According to transition-state theory on r2SCAN+rVV10 (no better than guessing on published processes), the initial uptake of MoO2Br2 with no inhibitor on amorphous MoO3 with 4.1 OH per nm² (a model of molybdenum's native oxide) versus amorphous SiO2 with 4.1 OH per nm² (precursor at 10 Pa) (remark: this method missed its lab check on sticking probabilities; first steps on ideal surfaces, not a film's selectivity; one patch of a glass that a learned potential made; the limits are for a further step that takes 1 s or no time; the slab has a lower form; this approach missed its lab check on selectivity; uptake on oxidised Mo is rough) has a lower limit of log10 of the uptake rate on oxidised Mo over that on SiO2 (250 °C) of -4.0, a lower limit of log10 of the uptake rate on oxidised Mo over that on SiO2 (400 °C) of -3.0, a lower limit of log10 of the uptake rate on oxidised Mo over that on SiO2 (550 °C) of -2.4, a upper limit of log10 of the uptake rate on oxidised Mo over that on SiO2 (250 °C) of 2.8, a upper limit of log10 of the uptake rate on oxidised Mo over that on SiO2 (400 °C) of 2.2 and a upper limit of log10 of the uptake rate on oxidised Mo over that on SiO2 (550 °C) of 1.9.